DFT results

Q: What does r²SCAN give for GB diffusion of Au in the Σ5 (310)[001] symmetric tilt GB of fcc Rh (remark: this method missed its lab check)?
A: The energy difference between substitutional Au and the most stable state of Au there is 0.00 eV, the substitutional gold–rhodium vacancy pair energy relative to the most stable gold state there is 1.06 eV and the relative energy of the Au interstitial or interstitialcy, referenced to the most stable Au state there is 1.04 eV.